With DFT (LDA), we obtain for a (11-20)-oriented surface of TaNbN$_2$ (P-6m2, #187) (7.4 Å thin film) a N(E) within ~0.2 eV of E$_F$ of 0.549 states/eV per atom.

Calculations on the (111) surface of Au (Im-3m) (3.7 Å film) with DFT-PBEsol yield a N(E) within ~0.2 eV of E$_F$ of 0.406 states/eV per atom.

Calculations on the (100) surface of Y2Pd2Pb (P4/mbm) (11.6 Å film) with vdW-DF-cx (remark: doubtful) yield a N(E) within ~0.2 eV of E$_F$ of 0.526 states/eV per atom.

With DFT-PBEsol, we obtain for a thin film exposing the (110) face of RuNiAl$_2$ (about 10 Å thick, with silicon in place of the outermost aluminum) a N(E) within ~0.2 eV of E$_F$ of 0.321 states/eV per atom.

With DFT-PBEsol, we obtain for the (001) surface of Ta2Mo (Fmmm) (6.8 Å film) a N(E) within ~0.2 eV of E$_F$ of 1.165 states/eV per atom.

Calculations on a thin film exposing the (0001) face of metallic lead (about 12 Å thick, with tin in place of the outermost lead) with DFT-PBEsol yield a N(E) within ~0.2 eV of E$_F$ of 0.544 states/eV per atom.

With DFT (r2SCAN), we obtain for a (110)-oriented surface of β-cobalt (12.2 Å thin film) (remark: doubtful) a N(E) within ~0.2 eV of E$_F$ of 2.397 states/eV per atom.

Calculations on B2 TiRu (Pm-3m) with DFT (r2SCAN) yield a N(E) within ~0.2 eV of E$_F$ of 0.222 states/eV per atom and an average v$_F$ of 7.372 10⁵ m/s.

Calculations on a (110)-oriented surface of BaSrCa$_8$ (P4/m, #83) (12.4 Å thin film) with DFT (r2SCAN) yield a N(E) within ~0.2 eV of E$_F$ of 1.217 states/eV per atom.

Calculations on a (10-10)-oriented surface of Ti$_2$CN (R-3m, #166) (5.2 Å thin film) with DFT-PBEsol yield a N(E) within ~0.2 eV of E$_F$ of 0.644 states/eV per atom.

With r2SCAN+SOC, we obtain for hexagonal tantalum disilicide a N(E) within ~0.2 eV of E$_F$ of 0.338 states/eV per atom.

With LDA (VWN), we obtain for a (111)-oriented surface of palladium (8.9 Å thin film) a N(E) within ~0.2 eV of E$_F$ of 2.206 states/eV per atom.